Calculated properties

PbMg (space group Pmma, No. 51), ε_biax = +3% in the (001) plane, all other strains zero; PBE (remark: doubtful); density of states within about 0.2 eV of the Fermi level: 0.429 states/eV per atom; energy relative to the unstrained cell: 11.49 meV/atom
MgGeO3 (space group R32), +1.2% biaxial strain in the (0001) plane; SevenNet-l3i5 (machine-learned potential); energy relative to the unstrained cell: 3.316 meV/atom; mean in-plane stress, positive in tension: 4.339 GPa